Computed values

Ca4Hf3TiO11 (Pm) by DFT-PBEsol => formation energy per atom -3.20 eV/atom
hexagonal SrFe2HfO6 (P-6m2, no. 187) by PBEsol+DMFT => calculated band gap 0.00 eV
Sn3AsO4F3 (R3) by DFT-HSE06 => volume 19.3 A^3/atom
orthorhombic BaPdF5 (Immm, no. 71), biaxially strained by -0.5% in the (001) plane by DFT-r2SCAN => volume 18.6 A^3/atom
rhombohedral CaCuF6 (R-3, no. 148) by DFT-PBEsol => electron spin polarization in an energy window around E_F 99.94 %, largest local spin magnetic moment μ_spin 0.487 Bohr magnetons
tetragonal CaSO4 (I41/a, no. 88) by DFT-r2SCAN => formation energy per atom -2.39 eV/atom; vs experiment: CaSO4 (orthorhombic, Cmcm): formation enthalpy = -1434.1 kJ/mol (298 K)
trigonal BaOsSbO6 (P312, no. 149) by SevenNet-0 (machine-learned potential) => C44 29.57 GPa, VRH Poisson's ratio 0.347, polycrystalline P-wave velocity 4.454 km s⁻¹, transverse acoustic velocity v_T in polycrystalline form 2.153 km s⁻¹, elastic-constant Debye temperature T_D 284.8 K
InAl3P2SbAs (Cm) by DFT-PBEsol => m_e* 0.14 m_e